DFT-r2SCAN predicts that the PtGe2/InAs(110) interface has an interface energy per unit area of 0.664 J/m².

DFT-r2SCAN gives the Sr/GaP(110) interface an interface energy per unit area of -1.52 J/m².

DFT-r2SCAN gives Ru2Si on Si(111) an interface energy per unit area of 0.329 J/m².

DFT-r2SCAN gives the NiSi/InAlAs2(110) interface an interface energy per unit area of 1.11 J/m².

DFT-r2SCAN gives the Ti/Si(110) interface an interface energy per unit area of -1.31 J/m².

DFT-r2SCAN gives K on SiGe(001) an interface energy per unit area of -0.0815 J/m².

DFT-r2SCAN gives the Ti/In2AsP(001) interface an interface energy per unit area of -1.23 J/m².

DFT-r2SCAN gives Tl on Si(110) an interface energy per unit area of 0.950 J/m².

DFT-r2SCAN gives Mo on GaP(001) an interface energy per unit area of 1.27 J/m².

DFT-r2SCAN gives the V5Si3/Ge(001) interface an interface energy per unit area of 1.53 J/m².

DFT-r2SCAN gives the Ni2Si/BeTe(001) interface an interface energy per unit area of 1.72 J/m².